Within HISS, a Si dangling bond (backed by two O and one Si) with P in place of the Si near the interface of SiO2 on Si(111) (1.4 Å from interface 1 on the amorphous SiO₂ side) (remark: one site in one model; one charge is only metastable; the same calculation in HSE06 missed its lab check) is found to have a (0/-1) charge transition level above the Si VBM of 2.73 eV.
An O atom (bonded to C, and to Zn of the surface; accepting an H bond from O) of intact adsorbed hexafluoroacetylacetone (enol) on wurtzite ZnO(101̄0) face after fluorination to 11.9 F atoms per nm² (θ = 0.75 nm⁻²) was studied in r2SCAN ΔSCF on r2SCAN+rVV10 geometries (remark: not checked against measurements; the surface is metastable, as it has a lower form; at best metastable, as a reacted form is lower; a bond of the surface opens), where its initial-state part of the O 1s shift (relative to O bonded to C in gaseous Hhfac) equals 1.58 eV.
Within r2SCAN with semicore states, an O atom (bonded to 1 Ga and 2 Zn at 1.82 to 1.96 Å) in amorphous In-Ga-Zn-O (In:Ga:Zn = 1:1:4) (defect-free, melt-quenched sample 6) (remark: such values missed their lab check; a learned potential made the glass) is found to have a ¹⁷O quadrupolar coupling constant C_Q of 4.39 MHz.
Co on Hf's site in HfSiO4 [I41/amd] (charge -3, spin 1, about C2v symmetry, nucleus: O with 1 Si at 1.59 Å, 1 Hf at 2.11 Å and 1 Co at 2.27 Å, 2.27 Å from the atom with the most spin, mean of 2 alike) was studied in r2SCAN on HSE06 geometries (remark: in a test radical the isotropic part was over 25% off the all-electron value), where its isotropic ¹⁷O hyperfine constant A_iso equals -12.3 MHz and its anisotropic part b of the ¹⁷O hyperfine interaction (A∥ = a_iso + 2b) equals -1.34 MHz.
Within DFT-r2SCAN, a Zn atom (bonded to 4 O; 2.49 Å from the defect) at two interstitial H from a split H2 (charge 0; as one H on metal and a hydroxyl; the metals nearest to either H are Zn at 1.6 Å, Zn at 1.7 Å, Zn at 2.5 Å, Zn at 2.5 Å and In at 2.7 Å) in amorphous oxide of In and Zn in the atomic ratio 1:3 (remark: such values missed their lab check; a learned potential made the glass; includes a lasting rearrangement of the glass) is found to have a zinc-67 quadrupolar coupling C_Q of -14.9 MHz and a quadrupolar asymmetry of 0.54.
Within LAK with a full core hole on r2SCAN geometries, an O atom (neighbours Ga at 1.93 Å (which has 4 O), Ga at 2.01 Å (4 O), Zn at 2.10 Å (4 O), Zn at 2.12 Å (4 O); 2.54 Å from the defect) at an O vacancy (charge +2; the missing O was bonded to 2 Ga and 1 Zn; nearest metals Ga at 2.0 Å, Ga at 2.4 Å, Zn at 2.9 Å, Ga at 3.0 Å and Zn at 3.7 Å) in amorphous oxide of Ga and Zn in the atomic ratio 2:1 (1 eV smearing, energy calibration from the experimental ZnO peak position) (remark: such values missed their lab check; a learned potential made the glass; includes a lasting rearrangement of the glass) is found to have an O K-edge onset energy (σ = 0.25 Mb) of 532.63 eV, a spectral centroid E_c of the oxygen K-edge absorption in the range 528 to 548 eV of 538.29 eV, an O K-edge XAS peak position (1st of 3 peaks) of 533.7 eV, an energy position of oxygen K-edge XANES peak 2 of 3 of 537.1 eV and an oxygen K-edge NEXAFS peak position (3rd peak out of 3) of 543.5 eV.
The band of the antisymmetric N-H stretch of NH2 bonded to Si (one mode per cell) at the reacting site after the step N-H* + Hf(NMe2)4 → N-Hf(NMe2)3* + HNMe2 on β-Si₃N₄(101̄0) with NH₂ and NH coverages of 4.5 and 4.5 nm⁻² (A_cell = 1.3 nm²) was studied in r2SCAN+rVV10 (remark: the product may have lower forms), where its avg. bond length (stretching bonds) equals 1.010 Å and its longitudinal Cartesian force constant between the bonded atoms equals 42.4 eV/Å².
Within DFT-PBEsol, wurtzite-structure Al₀.₆₇Sc₀.₃₃N containing 8.33 at.% calcium and 8.33 at.% hafnium relative to total cations (zero stress, single Al₂₄Sc₁₆Hf₄Ca₄N₄₈ SQS, lowest-energy unconstrained switching path found, 48 f.u. reversed) (remark: not checked against measurements) is found to have a barrier height for polarization switching of 20.3 meV per formula unit.
The point defect Liᵢ in tetragonal BaTiO₃ was studied in r2SCAN with HSE06 band edges (remark: the perfect host is probably unstable at 0 K; a lower state may be missing), where its maximum stable charge state equals 1 e and its lowest stable defect charge state equals 0.00 e.
Within HSE06 on r2SCAN geometries, an O atom (neighbours Ga at 1.87 Å (which has 4 O), Zn at 2.13 Å (5 O), Ga at 2.19 Å (5 O), In at 2.26 Å (6 O); 2.6 Å from the defect) at an O vacancy (charge +2; the missing O was bonded to 1 In and 2 Ga; nearest metals In at 2.2 Å, Ga at 2.4 Å, Ga at 2.8 Å, Ga at 2.9 Å and Zn at 3.0 Å) in amorphous In-Ga-Zn-O (In:Ga:Zn = 1:3:2) (remark: such values missed their lab check; a learned potential made the glass) is found to have a ¹⁷O quadrupolar coupling constant C_Q of -3.79 MHz and a quadrupolar asymmetry of 0.34.
An H atom (neighbours Zn at 1.75 Å (which has 4 O), In at 2.02 Å (5 O), In at 2.11 Å (4 O); nearest O at 2.53 and 2.64 Å) at interstitial H (charge -1; as H on metal; nearest metals Zn at 1.8 Å, In at 2.0 Å, In at 2.1 Å, Zn at 2.9 Å and Zn at 2.9 Å) in amorphous oxide of In and Zn in the atomic ratio 1:2 was studied in LAK on r2SCAN geometries (remark: such values missed their lab check, which had only other elements; a learned potential made the glass; usually not the lowest form at this charge; includes a lasting rearrangement of the glass), where its ²H C_Q equals -0.037 MHz and its quadrupolar asymmetry equals 0.36.
The Mg_Si-B_Si complex in 4H-SiC [P6₃mc] (4H polytype, charge +1, spin 1, on the quasi-cubic site of Si and the quasi-cubic site of Si, about C1 symmetry, nucleus: Si with 4 C at 1.87 to 1.90 Å, 1.87 Å from the atom with the most spin) was studied in PBEsol on HSE06 geometries, where its atomic spin population (Voronoi partitioning) equals 0.012 electrons.